Calculated properties

We ran rev-vdW-DF2 on dissociation of adsorbed cyclo[C(CH3)(SiI2)CHCHCHCH] into adsorbed MeCp and adsorbed SiI2 on Si-terminated HfSi(210), with axes b < c < a and found that its C-Si distance in the transition state (breaking bond) is 2.67 Å, its magnitude of the transition state's imaginary frequency (rigid slab) is 175 cm-1, its net Bader charge on the adsorbate in the transition state is -1.68 e and its zero-point correction to the forward barrier is -0.05 eV.
When the reaction SiF3CH3* → CH3* + SiF3* on Mo/Si-terminated tetragonal MoSi2(110) is calculated with rev-vdW-DF2 (remark: DFT didn't follow the whole path), the C-Si distance in the transition state (breaking bond) is 1.91 Å, the magnitude of the transition state's imaginary frequency (rigid slab) is 77 cm-1, the net Bader charge on the adsorbate in the transition state is -0.39 e and the zero-point correction to the forward barrier is -0.04 eV.